Crystal & Symmetry & System & Method & Remark & Result \\
\hline
MnNi3Ga3Si2 & Cm & (112) surface & learned potential, on a structure that it relaxed and DFT didn't & - & ΔE_C* (MLFF energy and relaxation, not DFT-relaxed) 2.76 eV; ΔE_O* (MLFF energy and relaxation, not DFT-relaxed) -0.39 eV; ΔE_C* − ΔE_O* (ML potential, geometry relaxed by the same potential and not by DFT) 3.15 eV \\
Si: silicon with 1 O and 3 H added, in charge state −1, structure 296ca3 & - & - & our DFT code (PBEsol) & - & energy relative to the starting structure -0.67 eV \\
rhombohedral SrHf(BO3)2 & #148 & - & r2SCAN & - & optical dielectric constant calculated with r2SCAN 3.15 \\
Co$_4$Y$_3$Ge$_2$Si$_2$ & #139 & - & r2SCAN & - & density ρ 6.40 g/cc; atomisation energy per atom 5.07 eV per atom; total DOS at the Fermi energy 0.455 per eV per atom \\
MgRa$_3$S$_3$Br$_2$ & #193 & - & r2SCAN & - & magnetic moment 0.00 μB/atom \\
ZnTe grown at 550 °C (anion share 0.6) with P at a doping level of 10^18.25 cm⁻³ & - & - & HSE (33% exact exchange) defect energies in mass action & - & common logarithm of the number of holes per cubic centimeter 18.10 \\
bismuth copper telluride BiCuTe$_2$ & #164 & (0001)-oriented surface & r2SCAN+rVV10 & - & ionisation energy 4.78 eV \\
BaPdAl intermetallic & #129 & - & r2SCAN & - & mean atomic volume 29.1 Å³/atom \\
GaIn$_3$P$_2$Sb$_2$/InAs heterostructure with a cation-first interface and +0.8% strain in InAs & - & - & PBEsol & - & abs(ε$_{barrier}$) 0.707 % \\
monoclinic YNa$_3$Cl$_6$ & - & - & r2SCAN+rVV10 & - & magnetic moment 0.00 μB/atom \\
strained Si:Al (N_Al = 1×10¹⁴ cm⁻³, ε = −0.3%) & - & - & VASP (PBEsol) & the next with an even envelope & energy difference between the ground state and the next level 11.7 meV \\
PrMg2 & P4/nmm & - & r2SCAN & - & E$_f$ -0.13 eV per atom \\
Cu4AuSc5O10 & P63/mmc & - & HSE06 & - & mean atomic volume 13.0 Å³/atom \\
LaPt$_2$In intermetallic & #194 & (10-12)-oriented surface & r2SCAN & - & surface energy σ 1.05 J m⁻² \\
GaScCO & #160 & (11-20)-oriented surface & DD-RSH-CAM, with the vacuum from r2SCAN+rVV10 & - & DD-RSH-CAM ionization potential 3.97 eV; depth of the DD-RSH-CAM conduction band minimum below the vacuum level 1.89 eV \\
NaZr4Se5 & R3m & (0001) surface & r2SCAN & - & surface energy σ 0.68 J m⁻² \\
Pt overlayer on Re/Os(0001) (−0.6% applied strain, 170 °C) & - & - & RPBE harmonic vibrations & - & M-CO stretch of top-site CO 448 cm^-1; C-O stretch freq. (CO, top site) 2064 cm^-1 \\
AcTlOF$_2$ & #129 & - & vdW-DF-cx & - & mean atomic volume 19.5 Å³/atom \\
4H-SiC with aluminum doping of 10^17.3 cm⁻³ for a growth temperature of 1600 °C and an anion share of 1 & - & - & HSE06 defect energies in mass action & an upper limit & compensating charge density (log10 of the value in cm⁻³) 12 \\
nickel zinc phosphide NiZnP & #62 & - & r2SCAN & - & E$_f$ -0.28 eV per atom \\
ThIr2Si2 & I4/mmm & - & PBEsol & - & density ρ 13.27 g/cc; total DOS at the Fermi energy 0.37 per eV per atom \\
Ca$_4$S$_3$F$_2$ & #166 & - & r2SCAN & - & magnetic moment 0.00 μB/atom \\
gallium titanium oxide Ga$_2$TiO$_5$ & #63 & - & r2SCAN & - & magnetic moment 0.00 μB/atom \\
potassium lanthanum cadmium telluride KLaCdTe$_3$ & #160 & - & r2SCAN+rVV10 & - & mean atomic volume 37.2 Å³/atom \\